Simulation summary

Task: estimate the r²SCAN+rVV10 result for a (001)-oriented surface of InAs2Se6 in C2/c, No. 15.
Answer: vacuum work function 5.53 eV

Q: What does r²SCAN+rVV10 give for the (0001) surface of Ta2NiSe6 in P-3m1?
A: The vacuum work function is 5.56 eV.

Task: estimate the r²SCAN+rVV10 result for the (210) surface of ThTc3C in Pm-3m.
Answer: vacuum work function 3.78 eV

Q: What does r2SCAN give for a (10-12)-oriented surface of Zr3BSe2 in P63/mmc, No. 194?
A: The vacuum work function is 3.07 eV.

Task: estimate the r2SCAN result for the (113) surface of Pd4Zn2As in P4/mmm.
Answer: vacuum work function 4.73 eV

Q: What does r2SCAN give for a (11-22)-oriented surface of Ta2MgN3 in P63/mcm, No. 193?
A: The vacuum work function is 3.87 eV.

Q: What does r2SCAN give for a (104)-oriented surface of TcTa3 in P4/nmm, No. 129?
A: The vacuum work function is 4.74 eV.

Task: estimate the r2SCAN result for a (111)-oriented surface of Tc3W in P42/mmc, No. 131.
Answer: vacuum work function 4.39 eV

Task: estimate the r2SCAN result for the (010) surface of FeCoSi2 in P21/m.
Answer: vacuum work function 4.46 eV

Task: estimate the PBEsol result for the (2-1-13) surface of Ca6Ta7N14 in R-3.
Answer: vacuum work function 2.66 eV

Task: estimate the r2SCAN result for a (114)-oriented surface of WNb3 in Cmme, No. 67.
Answer: vacuum work function 4.58 eV

Q: What does r²SCAN+rVV10 give for the (011) surface of Ba3Ir in Cmcm?
A: The vacuum work function is 2.44 eV.